formula, case, functional, remark, result
amorphous indium zinc oxide with an atomic In:Zn ratio of 2:1, "In atom (with a share of the trapped electrons; neighbours O at 2.13, 2.15, 2.25 and 2.25 Å; nearest metal In at 2.81 Å; 1.94 Å from the defect) at an O vacancy holding one H (charge -1; as H on metal; the missing O was bonded to 3 In and 1 Zn; nearest metals In at 1.9 Å, In at 2.1 Å, In at 2.6 Å, Zn at 2.7 Å and In at 2.9 Å)", LAK on r2SCAN geometries, "such values missed their lab check, which had only other elements; a learned potential made the glass; it may ionize in a larger cell; metals trap two of the electrons, and in HSE06 such forms are almost never as stable as charge +1", quadrupole coupling C_Q of ¹¹⁵In -204 MHz; field-gradient asymmetry η 0.74
reaction Pt(CH2CHCH2)2* → Pt(CH2CHCH2)* + CH2CHCH2* on Si-terminated PtSi(011) (axes b < a < c) precovered with 3.8 CH2CHCH2 per nm², supercell area of 1.58 nm², r2SCAN+rVV10//rev-vdW-DF2, "the same calculation in rev-vdW-DF2 missed its lab check on clean surfaces' barriers; the layer rearranges into a higher form than its reference, and a lower one may exist; any barrier to entering the layer is left out; no saddle, and the path may rise further", energy of the proposed path's top relative to the gas-phase reactant -2.10 eV
amorphous In-Ga-Zn oxide (In:Ga:Zn = 1:1:4), "Zn atom (bonded to 4 O; 3.89 Å from the defect) (the lower in coupling of 2 such) at an O vacancy with one H 4.2 Å away (charge -1; as H on metal; the missing O was bonded to 1 In and 3 Zn; the metals nearest to the vacant site are Ga at 1.5 Å, In at 1.8 Å, Zn at 2.5 Å, Zn at 2.6 Å and Zn at 3.3 Å)", HSE06 on r2SCAN geometries, "such values missed their lab check; a learned potential made the glass; metals trap two of the electrons, and in HSE06 such forms are almost never as stable as charge +1", quadrupole coupling C_Q of ⁶⁷Zn -23.6 MHz
Pd in place of one Al atom in the top plane of the Al/Rh-terminated RhAl(110) surface, -, RPBE on rescaled rev-vdW-DF2 geometries, the same calculation in rev-vdW-DF2 missed its lab check on pure metals, "substitution energy (Pd taken from solid Pd, Al returned to solid Al) 1.69 eV; segregation energy (from the like site 4.3 Å deep, negative if this site is favored) -0.72 eV"